formula & space group & case & functional & remark & result \\
\hline
Mg₃Se₂Te & Cc, no. 9 & Sb on the Te site, 1-in-8 replacement & PBEsol+SOC & - & net spin moment of the cell 0.926 μB; largest spin moment on one atom 0.217 μB; largest orbital moment on one atom, in size 0.023 μB \\
La2WMoC3 & Cm & (010) surface, 6.8 Å film & rev-vdW-DF2 & doubtful: it includes the strain energy of another functional's geometry & surface energy 1.86 J/m² \\
PdCu2 & I4/mmm & - & DFT (PBEsol) & - & density of states within about 0.2 eV of the Fermi level 0.288 states/eV per atom; mean Fermi velocity 8.333 10⁵ m/s \\
Li₄Ge₂S₃O₃ & P1, no. 1 & - & HSE06 hybrid DFT & - & energy of formation -1.34 eV per atom \\
HgZnSe₂ & P4̄m2, no. 115 & Br on the Se site, 1-in-16 replacement & DFT (PBEsol) & - & substitution energy 0.30 eV \\
D019 Fe₃Ga & P6₃/mmc, no. 194 & Ag on the Fe site, 16.7% Ag doping & optB88-vdW & - & density of states within about 0.4 eV of the Fermi level 0.691 states/eV per atom; spin polarisation near the Fermi level -34.99 %; net spin moment of the cell 10.79 μB; largest spin moment on one atom 2.231 μB \\
MoVS₃Se & Cm, no. 8 & - & HSEsol & - & density of states within about 0.4 eV of the Fermi level 0.338 states/eV per atom \\
Ga₃AlAs₄ & R3m, no. 160 & Pb on the Al site (site 2 of 2), 1-in-6 replacement & HSE12s & - & calculated gap between filled and empty levels 0.000 eV \\
Ba₄Sr₅Ir & I4/mmm, no. 139 & neutral interstitial Ir, 30 atoms/cell & r2SCAN meta-GGA & - & density of states within about 0.4 eV of the Fermi level 1.014 states/eV per atom \\
In₆NP₃As₂ & Pm, no. 6 & Ge on the In site (site 2 of 6), 1-in-12 replacement & optB88-vdW & doubtful: it includes the strain energy of another functional's geometry & substitution energy 0.35 eV \\
GdPd2GaSi2 & Cmmm & - & PET-OMat-S (machine-learned potential) & - & volume 17.1 Å³ per atom \\
In₅PAs₂Sb₂ & I4̄m2, no. 119 & (1 0 0) facet, 4.4-Å-thick slab & HSE06 hybrid DFT & - & calculated band gap 1.52 eV \\